Crystal, Symmetry, System, Functional, Remark, Result, experiment
CuGaTe2, R-3m, "Co substituting for Cu (Co_Cu), substitution level 1/7", SevenNet-l3i5 (machine-learned potential), -, substitutional energy -0.08 eV, -
Sc3Al2N5, C2/m, "(100) surface, 10.4 Å film", PBE, -, theoretical band gap 1.07 eV, -
(001)-oriented Ni surface, -, 5.2 Å thick film, PBEsol, -, average DOS within approximately ±0.2 eV of the Fermi level 1.626 states/eV per atom; degree of spin polarisation around EF -79.33 %; largest local spin magnetic moment μ_spin 0.797 μ_B, -
(111)-oriented Cu surface, -, 10.3 Å thick film, PBE, -, WF 4.80 eV, "work function = 4.76 eV ((111) face, photoelectric)"
ordered MgI1.25Br0.75, -, 2D sheet, SevenNet-l3i5 (machine-learned potential), doubtful: the cell and its end members may not have kept one structure, E_mix (reference: MgI2 and MgBr2 sheets of the same type) 13.29 meV/atom, -
(100)-oriented PtPdF8 surface, C2, 13.5 Å thick film, LDA, doubtful: it includes the strain energy of another functional's geometry, specific surface energy 0.70 J m⁻², -
Ga2Al2GeO8, C2/m, "neutral Ge interstitial, 26-atom cell, from the pure elements", r²SCAN+D3(BJ)-ATM, doubtful: it includes the strain energy of another functional's geometry, defect formation enthalpy ΔHf 5.10 eV, -
ordered GaTe0.25Se0.25S0.5, R3m, "neutral Se vacancy (V_Se), 32-atom simulation cell", LDA, -, net μ_spin per cell 0.000 μ_B; largest local spin magnetic moment μ_spin 0.000 μ_B, -
GeAsSe, -, "neutral Ge vacancy (V_Ge) (site 1 of 2) in a sheet, 24-atom simulation cell", r²SCAN+D3(BJ), -, valence band maximum below the vacuum level 5.21 eV, -
K2NaAu3Sb2, R-3m, -, PBE, -, average volume per atom 30.4 A^3/atom, -
ordered W0.5Mo0.5, Cmmm, -, PBE, -, formation energy from the elements 0.00 eV atom⁻¹, -
CoPtNi, P3m1, "Al substituting for Pt (Al_Pt), substitution level 1/9", r²SCAN, -, average DOS within approximately ±0.4 eV of the Fermi level 0.999 states/eV per atom; degree of spin polarisation around EF -67.51 %; net μ_spin per cell 26.38 μ_B; largest local spin magnetic moment μ_spin 2.118 μ_B, -
ordered W0.2Mo0.8, Fmmm, -, PBE, -, average DOS within approximately ±0.2 eV of the Fermi level 0.582 states/eV per atom, -
half-Heusler ZrCoSb, F-43m, -, PET-OMat-S (machine-learned potential), -, average volume per atom 18.9 A^3/atom, -
RuCo2, P-3m1, -, PET-OMat-S (machine-learned potential), not the ground state, average volume per atom 12.1 A^3/atom, -
Mg2ZnO3, -, "thin (001)-oriented layer, approx. thickness: 9 Å, orientation: {110} (parent cubic basis), substitution: Cd for outermost Mg", HSE06, -, valence band maximum below the vacuum level 5.28 eV, -